DFT results

Task: estimate the r2SCAN result for HfB12 (Fm-3m).
Answer: electron phonon coupling lambda 0.99, three lowest branches share of lambda 73 %, superconducting temperature 6.3 K, superconducting temperature anisotropic 6.3 K, superconducting temperature by McMillan's formula 7.6 K and superconducting temperature by Allen and Dynes formula 8.1 K

Task: estimate the PBEsol result for Ti5Ge4 (No. 62).
Answer: electron phonon coupling lambda 0.25, three lowest branches share of lambda 4 %, superconducting temperature 0.00 K, superconducting temperature anisotropic 0.00 K, Sommerfeld coefficient with phonon enhancement 15 mJ/(K² mol of formula units) and states of both spins at Fermi level 0.55 per eV per atom

Q: What does PBEsol + SOC give for Ba2TaO4 (No. 139)?
A: The electron phonon coupling lambda is 0.37, the three lowest branches share of lambda is 14 %, the superconducting temperature is 0.22 K, the superconducting temperature anisotropic is 0.31 K, the superconducting temperature by McMillan's formula is 0.27 K and the superconducting temperature by Allen and Dynes formula is 0.28 K.

Q: What does r2SCAN give for Au4Al3 (No. 139)?
A: The electron phonon coupling lambda is 0.32, the three lowest branches share of lambda is 56 %, the superconducting temperature is 0.00 K, the superconducting temperature anisotropic is 0.00 K, the Sommerfeld coefficient with phonon enhancement is 2.9 mJ/(K² mol of formula units) and the states of both spins at Fermi level is 0.13 per eV per atom.

Q: What does PBEsol + SOC give for Ba3BiO (No. 221)?
A: The electron phonon coupling lambda is 0.39, the three lowest branches share of lambda is 15 %, the superconducting temperature is 0.15 K, the superconducting temperature anisotropic is 0.18 K, the superconducting temperature by McMillan's formula is 0.17 K and the superconducting temperature by Allen and Dynes formula is 0.17 K.

Q: What does r2SCAN give for SmPtP (No. 187)?
A: The electron phonon coupling lambda is 0.43, the three lowest branches share of lambda is 39 %, the superconducting temperature without 4f moments is 0.42 K, the superconducting temperature anisotropic without 4f moments is 0.75 K, the superconducting temperature by McMillan's formula without 4f moments is 0.49 K and the superconducting temperature by Allen and Dynes formula without 4f moments is 0.50 K.

Task: estimate the PBEsol + SOC result for NbW6Mo (No. 123).
Answer: electron phonon coupling lambda 0.23, three lowest branches share of lambda 14 %, superconducting temperature 0.00 K, superconducting temperature anisotropic 0.00 K, Sommerfeld coefficient with phonon enhancement 9.3 mJ/(K² mol of formula units) and states of both spins at Fermi level 0.40 per eV per atom

Q: What does PBEsol give for Ni2Pd (No. 139)?
A: The electron phonon coupling lambda (carriers by spin, minority) is 0.43 and the transport electron phonon coupling (carriers by spin, minority) is 0.47.

Q: What does r2SCAN give for Er2MgGe2 (No. 127)?
A: The electron phonon coupling lambda is 0.20, the three lowest branches share of lambda is 9 %, the superconducting temperature without 4f moments is 0.00 K, the superconducting temperature anisotropic without 4f moments is 0.00 K, the Sommerfeld coefficient with phonon enhancement is 3.3 mJ/(K² mol of formula units) and the states of both spins at Fermi level is 0.23 per eV per atom.

Task: estimate the r2SCAN result for Ti2Ir3In2 (No. 166).
Answer: electron phonon coupling lambda 0.25, three lowest branches share of lambda 33 %, superconducting temperature 0.00 K, superconducting temperature anisotropic 0.00 K, Sommerfeld coefficient with phonon enhancement 7.8 mJ/(K² mol of formula units) and states of both spins at Fermi level 0.38 per eV per atom

Q: What does r2SCAN give for Sc4AsTe3 (No. 65)?
A: The electron phonon coupling lambda is 0.31, the three lowest branches share of lambda is 15 %, the superconducting temperature is 0.00 K, the superconducting temperature anisotropic is 0.00 K, the Sommerfeld coefficient with phonon enhancement is 14 mJ/(K² mol of formula units) and the states of both spins at Fermi level is 0.56 per eV per atom.

Q: What does r2SCAN give for PtZn3 (No. 139)?
A: The electron phonon coupling lambda is 0.37, the three lowest branches share of lambda is 64 %, the superconducting temperature is 0.10 K, the superconducting temperature anisotropic is 0.18 K, the superconducting temperature by McMillan's formula is 0.12 K and the superconducting temperature by Allen and Dynes formula is 0.12 K.

Q: What does r2SCAN give for ZrZnGaAl (No. 47)?
A: The electron phonon coupling lambda is 0.19, the three lowest branches share of lambda is 25 %, the superconducting temperature is 0.00 K, the superconducting temperature anisotropic is 0.00 K, the Sommerfeld coefficient with phonon enhancement is 2.5 mJ/(K² mol of formula units) and the states of both spins at Fermi level is 0.22 per eV per atom.

Q: What does PBEsol + SOC give for SrAu2Al2 (No. 129)?
A: The electron phonon coupling lambda is 0.51, the three lowest branches share of lambda is 37 %, the superconducting temperature is 0.63 K, the superconducting temperature anisotropic is 0.67 K, the superconducting temperature by McMillan's formula is 0.79 K and the superconducting temperature by Allen and Dynes formula is 0.81 K.

Task: estimate the r2SCAN result for Zr5Ga3O (No. 193).
Answer: electron phonon coupling lambda 0.83, three lowest branches share of lambda 31 %, superconducting temperature 5.8 K, superconducting temperature anisotropic 6.3 K, superconducting temperature by McMillan's formula 6.2 K and superconducting temperature by Allen and Dynes formula 6.5 K

Task: estimate the r2SCAN result for LaOsSi3 (No. 107).
Answer: electron phonon coupling lambda 0.53, three lowest branches share of lambda 22 %, superconducting temperature 2.0 K, superconducting temperature anisotropic 2.4 K, superconducting temperature by McMillan's formula 2.2 K and superconducting temperature by Allen and Dynes formula 2.3 K